DFT results

formula	symmetry	system	method	remark	result	observed
TaW$_6$Mo	R$\bar{3}$m, No. 166	+6.75% shear deformation between [0001] and [1$\bar{1}$00]	r2SCAN	-	density of states within about 0.2 eV of the Fermi energy 0.375 states/eV per atom; strain energy 36.09 meV per atom; shear stress 10.29 GPa	-
Sb$_2$POBr	P4/nmm, No. 129	-	LDA	-	density of states within about 0.2 eV of the Fermi energy 0.177 states/eV per atom	-
PbCrTe$_3$	-	sheet	PW91	-	density of states within about 0.2 eV of the Fermi energy 0.394 states/eV per atom; spin polarization P close to the Fermi level -2.62 %; highest spin moment of any atom 3.369 μ_B	-
BiVTe$_4$	P2/m, No. 10	-	PBE+D3(BJ)	-	density of states within about 0.2 eV of the Fermi energy 0.609 states/eV per atom; spin polarization P close to the Fermi level 33.46 %; highest spin moment of any atom 1.143 μ_B	-
Ni4GeSi3	Pm	+2.4% biaxial strain in the (001) plane	r2SCAN+rVV10	-	density of states within about 0.2 eV of the Fermi energy 0.234 states/eV per atom	-
ZrSi$_3$C$_2$Ge$_2$	Pm, No. 6	-	PBE	-	density of states within about 0.2 eV of the Fermi energy 0.124 states/eV per atom	-
Au	Fm-3m	-	WC+SOC	-	density of states within about 0.2 eV of the Fermi energy 0.313 states/eV per atom; mean carrier speed at the Fermi energy 12.54 10⁵ m/s	-
PtNiSi$_2$	Pmn2$_1$, No. 31	-3.6% biaxial strain in (010), no Poisson relaxation	PBEsol	-	density of states within about 0.2 eV of the Fermi energy 0.265 states/eV per atom	-
PtBi	Pm$\bar{3}$m, No. 221	-	LDA	-	density of states within about 0.2 eV of the Fermi energy 0.424 states/eV per atom	-
Fe$_3$Co$_2$Ni	P$\bar{3}$m1, No. 164	under biaxial strain of +2.25% in the (0001) plane	PBEsol	-	density of states within about 0.2 eV of the Fermi energy 1.235 states/eV per atom; spin polarization P close to the Fermi level -75.19 %; highest spin moment of any atom 2.741 μ_B; average in-plane stress (tensile positive) 8.797 GPa	-
PtCo$_3$Ge$_2$Si$_2$	Pm, No. 6	uniaxial strain ∥ [001]: -1%	r2SCAN	-	density of states within about 0.2 eV of the Fermi energy 0.384 states/eV per atom; strain energy 0.941 meV per atom; σ (uniaxial, tension positive) -2.040 GPa	-
Au$_3$Ag$_2$In$_2$Sn$_3$	Pm, No. 6	at a pressure of 1.5 GPa	r2SCAN	-	density of states within about 0.2 eV of the Fermi energy 0.365 states/eV per atom	-
delta-NbN	-	-	PBE	-	density of states within about 0.2 eV of the Fermi energy 0.497 states/eV per atom; mean carrier speed at the Fermi energy 8.184 10⁵ m/s	-
Pt$_2$GeSi	Pmn2$_1$, No. 31	under biaxial strain of -0.5% in the (010) plane	PBEsol	-	density of states within about 0.2 eV of the Fermi energy 0.235 states/eV per atom; strain energy 0.595 meV per atom; average in-plane stress (tensile positive) -1.165 GPa	-
GeSb$_2$SeTe$_3$	R3m, No. 160	-	PBE	doubtful	density of states within about 0.2 eV of the Fermi energy 0.250 states/eV per atom	-
HfNbN$_2$	P$\bar{3}$m1, No. 164	at the lattice parameters of HfZrN$_2$	LAK	doubtful	density of states within about 0.2 eV of the Fermi energy 0.135 states/eV per atom	-
NiAs-type CrTe	-	uniaxial strain ∥ [11$\bar{2}$0]: -1%	r2SCAN	-	density of states within about 0.2 eV of the Fermi energy 0.364 states/eV per atom; mean carrier speed at the Fermi energy 4.139 10⁵ m/s; spin polarization P close to the Fermi level 99.82 %; highest spin moment of any atom 3.850 μ_B; strain energy 0.312 meV per atom; σ (uniaxial, tension positive) -0.448 GPa	unstrained CrTe (NiAs type, P63/mmc): ordered moment = 2.45 μB (for Cr)
Ag$_5$CuIn$_2$	Pmm2, No. 25	+3.6% shear deformation between [100] and [001]	PBE	-	density of states within about 0.2 eV of the Fermi energy 0.337 states/eV per atom; strain energy 1.992 meV per atom; shear stress 0.884 GPa	-
TiTaRuCo$_5$	Pmm2, No. 25	-	WC	-	density of states within about 0.2 eV of the Fermi energy 1.167 states/eV per atom	-
Bi$_2$InN$_3$	Immm, No. 71	-	WC	-	density of states within about 0.2 eV of the Fermi energy 0.098 states/eV per atom	-
ErTiC$_4$	Pmmm, No. 47	at the lattice parameters of ErHfC$_4$	PBEsol	-	density of states within about 0.2 eV of the Fermi energy 0.951 states/eV per atom; spin polarization P close to the Fermi level -69.44 %; highest spin moment of any atom 2.357 μ_B	-
WNbTe4	-	sheet, +2% biaxial strain in its plane	PBE	-	density of states within about 0.2 eV of the Fermi energy 0.650 states/eV per atom	-
Ag$_3$Zn$_2$	R$\bar{3}$m, No. 166	-	PBEsol	doubtful	density of states within about 0.2 eV of the Fermi energy 0.261 states/eV per atom	-
IrPt2NiSi4	Pm	-3% biaxial strain in the (100) plane	r2SCAN	-	density of states within about 0.2 eV of the Fermi energy 0.223 states/eV per atom	-
In3SbSeTe5	Cm	-	LDA	doubtful	density of states within about 0.2 eV of the Fermi energy 0.226 states/eV per atom	-
rammelsbergite (NiAs2)	Pnnm	-	rev-vdW-DF2	-	density of states within about 0.2 eV of the Fermi energy 0.422 states/eV per atom	-
ZrMo$_2$Nb$_2$N$_5$	Imm2, No. 44	-	PBE	-	density of states within about 0.2 eV of the Fermi energy 0.417 states/eV per atom	-
lead ruthenium tin oxide Pb2RuSnO6	#123	under 15 GPa pressure	PBE	doubtful	density of states within about 0.2 eV of the Fermi energy 0.345 states/eV per atom; highest spin moment of any atom 0.735 μ_B	-
La$_6$AgIn	P$\bar{6}$m2, No. 187	-	r2SCAN	-	density of states within about 0.2 eV of the Fermi energy 1.230 states/eV per atom	-
CoCuAl$_2$	Fm$\bar{3}$m, No. 225	-	r2SCAN	-	density of states within about 0.2 eV of the Fermi energy 0.510 states/eV per atom; mean carrier speed at the Fermi energy 5.573 10⁵ m/s; Hill shear modulus 74.96 GPa; Hill-averaged Young's modulus 195.3 GPa; single-crystal elastic constant C11 210.1 GPa; single-crystal elastic constant C12 142.8 GPa	-
CaSn	Cmcm	-	PBEsol	-	density of states within about 0.2 eV of the Fermi energy 0.497 states/eV per atom; mean carrier speed at the Fermi energy 4.345 10⁵ m/s	-
Hf2SnSe6	Immm	at 1 GPa	PBE	-	density of states within about 0.2 eV of the Fermi energy 0.421 states/eV per atom	-